## sodium lanthanum zirconium oxide (NaLaZr2O6) (Cmmm)
DFT (r2SCAN) results
remark: doubtful
average electron effective mass: 0.70 m_e

## 3R-molybdenum(IV) selenide
PBE+D3(BJ) results
average electron effective mass: 0.55 m_e
experiment: MoSe2 (P63/mmc): electron mass 0.8 m_e (monolayer)

## Ti3GeO8 (Cm), (100) in-plane biaxial strain of -3%
revPBE results
remark: doubtful
average electron effective mass: 0.97 m_e

## beta-trisilicon tetranitride, (10-10) in-plane biaxial strain of -2.25%
GFN1-xTB (tight binding) results
average electron effective mass: 1.22 m_e
experiment: Si3N4 (amorphous): electron mass 0.5 m_e (film, approximate value)

## Li2ZrTeO6 (R3)
PBE+rVV10L results
average electron effective mass: 0.80 m_e

## RbKTa2O6 (Amm2)
DFT (PBEsol) results
average electron effective mass: 0.39 m_e

## indium aluminum oxide (In3AlO6) (Cm)
DFT-LDA results
average electron effective mass: 0.16 m_e

## WMoS3Se (P3m1), (0001) in-plane biaxial strain of +2.4%, no out-of-plane cell relaxation
r2SCAN+D3(BJ) results
average electron effective mass: 0.40 m_e